First-principles data

## GeGaSbTe4, Sn substituting for Ge in a sheet, 1 in 4
PBE results
remark: doubtful
E_vac − EF: 4.75 eV